At the DFT (PBEsol) level, LaZnGa2Al4 (space group P4/mmm) shows a ΔE<sub>f</sub> of -0.30 eV per atom.
According to DFT (r2SCAN), W2RhCuAl8 (space group P312) has a ρ<sub>calc</sub> of 7.081 g cm⁻³, a mean nearest-neighbour distance of 2.688 angstrom, a unit-cell edge length a of 4.839 angstrom, a unit-cell parameter c of 8.673 angstrom and an average distance from the Rh site to its 12 nearest neighbors of 2.746 angstrom.
At the r2SCAN+rVV10 level, SrCuZnGa (space group R3m) (remark: doubtful: it includes the strain energy of another functional's geometry) shows a ΔE<sub>f</sub> of -0.28 eV per atom.
At the HSE03 level, Pb<sub>2</sub>VO<sub>4</sub> (space group I4/mmm) (in the Ba<sub>2</sub>VO<sub>4</sub> lattice) (remark: without LO-TO splitting) shows a maximum zone-center phonon frequency (no LO-TO splitting) of 600 cm-1.
At the PET-OMat-S (machine-learned potential) level, La<sub>2</sub>ZnCu (space group Amm2) shows a frequency of the lowest Γ-point optical mode (negative values denote imaginary frequencies) of 67.86 cm-1.
At the DFT-LDA level, MgSnS2 (space group P63mc) shows an atomic volume of 23.6 A^3/atom.
According to DFT (PBEsol), weberite-type La<sub>3</sub>TaO<sub>7</sub> (+0.5% strain applied along the [100] axis) has a calculated minimum vertical band gap of 3.588 eV. In the lab, unstrained La3TaO7 (orthorhombic weberite, Cmcm) shows a band gap of 4.6 eV.
At the DFT (PBEsol) level, VNbC<sub>2</sub> (space group P-6m2) shows a B<sub>0</sub> of 250 GPa.